We ran HSE on bismuth oxyselenide [I4/mmm, no. 139] and found that its calculated band-gap energy is 1.14 eV.